DFT results

r2SCAN predicts that Zr6C3O2 [C2/m] has a colour CIELAB (L*) of 77, a colour CIELAB (a*) of 1, a colour CIELAB (b*) of 7 and a colour CIELAB (C*) of 8.
r2SCAN gives eta-Nb3Cr3C an interband ε2 (0.5 eV) of 88, an interband ε2 (0.75 eV) of 100, an interband ε2 (1 eV) of 62, an interband ε2 (1.25 eV) of 39, an interband ε2 (1.5 eV) of 40 and an interband ε2 (2 eV) of 36.
HSE06 predicts that Cr5Al [Cmmm] has a calculated band gap of 0.00 eV.
r2SCAN+rVV10 gives C6H16CaN14O10 [P-1, triclinic] an electrons per atom (filled shells, C 2p) of 1.9, a band centre from the valence band top (filled shells, C 2p) of -5.93 eV, an electrons per atom (filled shells, O 2p) of 4.9, a band centre from the valence band top (filled shells, O 2p) of -3.93 eV, an electrons per atom (filled shells, N 2p) of 3.3 and a band centre from the valence band top (filled shells, N 2p) of -4.00 eV.
HSE06 gives Na3Ag3MgBr8 [R-3m, rhombohedral] a calculated least direct gap of 3.82 eV and a calculated band gap with spin-orbit coupling of 3.73 eV.
r2SCAN predicts that MgNpO4 [Cmmm] has an electron density of states mass of 6.5 m_e, an effective density of conduction states at 300 K of 4.1e+20 per cm³, a distance to the next conduction band of its spin of 0.05 eV, a hole mass of 25 m_e, a hole density of states mass of 17 m_e and an effective density of valence states at 300 K of 1.8e+21 per cm³.
r2SCAN predicts that SrIrPdGa2 [P4/nmm] has a colour CIELAB (L*) of 81, a colour CIELAB (a*) of 1, a colour CIELAB (b*) of 5 and a colour CIELAB (C*) of 5.
r2SCAN predicts that MgTiRuIr [F-43m, cubic] has a permittivity at 633 nm (ε1) of 7.0 and a permittivity at 633 nm (ε2) of 21.
r2SCAN gives Ba2Ir3PtSn4 [P-4m2, tetragonal] a plasma frequency of 3.64 eV, a rms Fermi velocity of 3.92 ×10⁵ m/s, a resistivity times mean free path of 16.0 ×10⁻¹⁶ Ω m², a lowest plasma frequency of 1.62 eV, a highest plasma frequency of 4.30 eV and a resistivity times mean free path along best axis of 11.6 ×10⁻¹⁶ Ω m².
r2SCAN predicts that IrSe2 [Pnma, orthorhombic] has an elastic constant (C44) of 48.3 GPa, an elastic constant (C55) of 49.7 GPa and an elastic constant (C66) of 59.3 GPa.
r2SCAN gives Pd2Zn6Al [C2/m] a volume of 14.5 Å³/atom.
r2SCAN predicts that MgCu4Sb [F-43m, cubic] has an electrons per atom (filled shells, Cu 3d) of 9.8, a band centre from the Fermi level (filled shells, Cu 3d) of -3.36 eV, an electrons per atom (filled shells, Sb 5s) of 1.8, a band centre from the Fermi level (filled shells, Sb 5s) of -9.87 eV, an electrons per atom (filled shells, Sb 5p) of 4.0 and a band centre from the Fermi level (filled shells, Sb 5p) of -4.40 eV.
r2SCAN gives Ba3In2Ge4 [C2/m, monoclinic] a states at the Fermi level of 0.44 per eV per atom.
r2SCAN predicts that RbNaPdF6 [P312] has a mean Bader basin volume (Rb) of 27.2 Å³, a mean Bader basin volume (Na) of 8.4 Å³, a mean Bader basin volume (Pd) of 10.4 Å³ and a mean Bader basin volume (F) of 16.8 Å³.
r2SCAN predicts that LaGaSnGe [Pmmm, orthorhombic] (remark: metallic, and in good metals electrons carry most of the heat) has a bulk over shear modulus of 1.70, a longitudinal sound speed of 4.07 km/s, a transverse sound speed of 2.33 km/s, a mean sound speed of 2.59 km/s, a Debye temperature of 268 K and a minimum lattice thermal conductivity of 0.59 W/(m K).
HSE06 predicts that Sc2ZrTe4 [C2/m, monoclinic] has a calculated band gap of 0.00 eV.